Calculated properties

r2SCAN+rVV10 predicts that the band of the bend of OH bonded to Si (mixed with the Si-O stretch of OH bonded to Si; motion of the slab's own bonds; the 2nd highest in wavenumber of 3 such; one mode per cell) at the reacting site before the step B-O-H* + HfCl4 → B-O-HfCl3* + HCl (earlier: BCl3 binds at O-H and loses Cl as HCl, then H2O replaces the grafted group's Cl with OH, releasing HCl (twice)) on α-cristobalite SiO₂(101) surface with 4.9 single silanol groups per nm² (1.6 nm² supercell) (remark: such values missed their lab check in r2SCAN+rVV10) has a harmonic wavenumber of 951 1/cm.
DFT (r2SCAN) gives the beryllium-calcium pair (Beᵢ–Ca_Ga) in GaN (gallium nitride) (charge +1, C1 but nearly Cs symmetry, local vibrational mode: the 5th highest of 9 found about its light atoms, in a phonon gap) (remark: its lab check passed, but had no case like this; further local modes may be missing) a harmonic wavenumber of 513 1/cm.
DFT (PBEsol) predicts that the band of the symmetric Si-Cl stretch of Cl bonded to Si (mixed with the Si-Si stretch of SiH bonded to two Cl and Si; one mode per cell) at the reacting site after the step SiHCl3(g) → SiHCl2* + Cl* (at the two atoms of one dimer (bare Si and bare Si)) on otherwise Cl-covered Si(001)-2×1 (2.4 nm² cell) (remark: the product may have lower forms) has a harmonic wavenumber of 537 1/cm.
r2SCAN+rVV10 gives the band of the bend of OH bonded to two Hf (mixed with the antisymmetric Hf-O stretch of O bonded to two Hf; the 4th highest in wavenumber of 6 such; 5 modes per cell) at the reacting site before the step O-H* + O-HfCl3* → (O)2HfCl2* + HCl (earlier: HfCl4 binds at O-H and loses Cl as HCl) on amorphous HfO₂ with 6.7 OH/nm² (1.2 nm² supercell) (remark: such values missed their lab check in r2SCAN+rVV10; one small patch, and a learned potential made the glass) a harmonic band position averaged over modes with intensities as weights of 804 1/cm and a ν̃_harm with H replaced by ²H of 662 1/cm.